Calculated properties

## In₆Al₂N₅As₃ (Cm)
hybrid DFT (HSE06) results
computed electronic band gap: 0.00 eV

## ZrAuCl₆ (P1̄), (010)-plane biaxial strain: -1%
vdW-DF3-opt2 results
computed electronic band gap: 0.00 eV

## Ta₅NbN₆ (I4/mmm)
hybrid DFT (HSE06) results
computed electronic band gap: 0.00 eV

## ScInN₂ (I4₁/amd), (001)-plane biaxial strain: -0.75%
revTPSS results
computed electronic band gap: 1.36 eV

## Cs2SiAsP (Ima2)
evGW@r2SCAN results
computed electronic band gap: 2.63 eV

## GaAlSSe₂ (Cc), (001)-plane biaxial strain: -4.5%
PBE0-1/3 results
computed electronic band gap: 4.43 eV

## NaAlS₂ (I4̄2d)
DD-PBE0 results
computed electronic band gap: 5.58 eV

## CaTaNO₂ (P4mm)
MS0 results
computed electronic band gap: 2.64 eV
observed: CaTaNO2 (perovskite, Pnma): optical gap 2.4 eV (powder, from absorption onset wavelength, diffuse reflectance)